α-cristobalite SiO2(101) with 4.9 F atoms per nm², ligand transfer F* + AlCl2(CH3) → Cl* + AlFCl(CH3), which hands Cl to a top Si atom (originally bonded to 3 O and 1 F), 1.63 nm² cell by RPBE//r2SCAN+rVV10 (remark: r2SCAN+rVV10 missed its lab check on barriers; a higher saddle may lie on the way) → activation barrier (from the adsorbed state) 1.00 eV, transition-state energy (relative to the separated reactants) 1.08 eV, reverse barrier (from the adsorbed products) -0.01 eV, overall barrier (largest rise from any state to a later one, desorption included) 1.09 eV
clean Si(001)-2×1, reaction GeH3SiH3(g) → GeH2SiH3* + H* (dissociative adsorption) at the two atoms of one dimer (bare Si and bare Si), 2.36 nm² cell by r2SCAN+rVV10 (remark: this method missed its lab check on barriers) → activation barrier (from the adsorbed state) 0.27 eV, transition-state energy (relative to the separated reactants) -0.47 eV, reverse barrier 2.24 eV, overall barrier (largest rise from any state to a later one) 0.27 eV